When an adlayer of atomic H on Co/Si-terminated CoSi2(110) (1.21 nm² cell) is calculated with optB88-vdW//rev-vdW-DF2 (remark: not checked against measurements; lies above a mixture of thinner and denser layers in rev-vdW-DF2), the E_f per adsorbate at 2.5 nm⁻² (average, referenced to H2(g)) is -0.24 eV. We ran rev-vdW-DF2 on CH3C adsorbed on Ir(111) (surface cell area 1.03 nm²) and found that its E_form per adsorbate (mean, 7.8 nm⁻², reference states CH4(g), H2(g)) is 0.94 eV and its E_form per adsorbate (mean, 9.7 nm⁻², reference states CH4(g), H2(g)) is 1.28 eV. We ran r2SCAN+rVV10//rev-vdW-DF2 on CH3C/NbSi2(10-12) adlayer system with Si termination (surface cell area 1.53 nm²) (remark: not checked against measurements; the surface itself rearranges; lies above a mixture of thinner and denser layers in rev-vdW-DF2) and found that its E_form per adsorbate (mean, 5.2 nm⁻², reference states CH4(g), H2(g)) is 1.93 eV and its E_form per adsorbate (mean, 9.1 nm⁻², reference states CH4(g), H2(g)) is 2.35 eV. When the Sc/Si-terminated ScSi(010) surface with a layer of adsorbed CH3C (lattice parameters c < a < b) (surface cell area 1.16 nm²) is calculated with RPBE//rev-vdW-DF2 (remark: not checked against measurements), the E_form per adsorbate (mean, 6.0 nm⁻², reference states CH4(g), H2(g)) is 2.78 eV, the E_form per adsorbate (mean, 6.9 nm⁻², reference states CH4(g), H2(g)) is 2.86 eV, the E_form per adsorbate (mean, 7.7 nm⁻², reference states CH4(g), H2(g)) is 2.99 eV and the E_form per adsorbate (mean, 8.6 nm⁻², reference states CH4(g), H2(g)) is 3.12 eV. When H-covered Mo(111) surface (atomic H adlayer) (surface cell area 1.2 nm²) is calculated with RPBE//rev-vdW-DF2 (remark: at best metastable in rev-vdW-DF2), the E_f per adsorbate at 23.3 nm⁻² (average, referenced to H2(g)) is -0.19 eV. We ran optB88-vdW//rev-vdW-DF2 on the RuSi(110) surface in the CsCl structure, terminated by Ru and Si together, with adsorbed Cl atoms (surface cell area 0.97 nm²) (remark: not checked against measurements) and found that its E_f per adsorbate at 1.0 nm⁻² (average, referenced to Cl2(g)) is -1.62 eV, its E_f per adsorbate at 3.1 nm⁻² (average, referenced to Cl2(g)) is -1.65 eV, its E_f per adsorbate at 4.1 nm⁻² (average, referenced to Cl2(g)) is -1.67 eV, its E_f per adsorbate at 5.1 nm⁻² (average, referenced to Cl2(g)) is -1.66 eV, its E_f per adsorbate at 6.2 nm⁻² (average, referenced to Cl2(g)) is -1.67 eV and its E_f per adsorbate at 7.2 nm⁻² (average, referenced to Cl2(g)) is -1.64 eV. When F adlayer on the mixed Al/Rh-terminated RhAl(110) surface (surface cell area 1.01 nm²) is calculated with r2SCAN+rVV10//rev-vdW-DF2 (remark: not checked against measurements), the E_f per adsorbate at 1.0 nm⁻² (average, referenced to F2(g)) is -3.70 eV, the E_f per adsorbate at 4.0 nm⁻² (average, referenced to F2(g)) is -3.87 eV, the E_f per adsorbate at 5.9 nm⁻² (average, referenced to F2(g)) is -3.82 eV and the E_f per adsorbate at 7.9 nm⁻² (average, referenced to F2(g)) is -3.79 eV. We ran r2SCAN+rVV10//rev-vdW-DF2 on O-covered Ru(10-15) surface (atomic O adlayer) (surface cell area 1.35 nm²) and found that its E_f per adsorbate at 14.8 nm⁻² (average, referenced to O2(g)) is -2.30 eV and its E_f per adsorbate at 17.7 nm⁻² (average, referenced to O2(g)) is -2.09 eV. We ran optB88-vdW//rev-vdW-DF2 on an adlayer of TiCp on Si-terminated TiSi(210) (axes b < c < a) (1.95 nm² cell) (remark: not checked against measurements; at best metastable in rev-vdW-DF2) and found that its ΔEf per adsorbate at 4.6 nm^-2 vs. Ti(s), CH4(g), H2(g), mean is 4.54 eV. When atomic F adlayer on Al-terminated Al3Ti(110) (surface cell area 1.4 nm²) is calculated with rev-vdW-DF2 (remark: not checked against measurements; lies above a mixture of thinner and denser layers in rev-vdW-DF2), the E_f per adsorbate at 2.1 nm⁻² (average, referenced to F2(g)) is -4.28 eV and the E_f per adsorbate at 4.3 nm⁻² (average, referenced to F2(g)) is -4.29 eV. When a layer of adsorbed CN on β-Mo2N(001) with mixed Mo/N termination (surface cell area 1.08 nm²) is calculated with RPBE//rev-vdW-DF2 (remark: not checked against measurements; the surface itself rearranges; at best metastable in rev-vdW-DF2; a forced packing, past saturation), the average formation energy ΔE_form per adsorbed species at 14.8 adsorbates/nm², with gaseous CH4, NH3 and H2 as references is 3.84 eV. When an adlayer of Cp on Al/Ni-terminated NiAl(110) (1.64 nm² cell) is calculated with r2SCAN+rVV10//rev-vdW-DF2 (remark: not checked against measurements; lies above a mixture of thinner and denser layers in rev-vdW-DF2), the E_form per adsorbate (mean, 3.7 nm⁻², reference states CH4(g), H2(g)) is 6.40 eV.